First-principles data

SG4 run on BaHOCl (P63mc) (remark: without LO-TO splitting) finished: highest-frequency Γ mode without LO–TO splitting = 3689 cm⁻¹
optB88-vdW run on yttrium zirconium boride YZrB₄ (P6/mmm), SL with (m, n) = (1, 1) finished: density of electronic states g(E) within roughly 0.4 eV on either side of the Fermi level = 0.243 states/eV per atom
PET-MAD-S 1.6 (machine-learned potential) run on ordered Ga₂.₅Al₀.₅N₂P (P3m1) finished: bulk modulus K = 139 GPa
DFT-PBEsol run on Nb-Ni compound NbNi₈ (I4/mmm) finished: density of electronic states g(E) within roughly 0.2 eV on either side of the Fermi level = 1.289 states/eV per atom, spin polarisation in the vicinity of the Fermi level = -21.92 %, Voigt–Reuss–Hill shear modulus = 93.89 GPa, Hill Young's modulus EH = 248.1 GPa, C11 = 386.7 GPa, C12 = 112.9 GPa